HSE06@PBE run on monoclinic GeZr₂O₆ [C2] finished: theoretical min. direct gap = 6.274 eV
LDA run on rhombohedral Al₂NP [R3m] finished: volume per atom = 14.6 Å^3/atom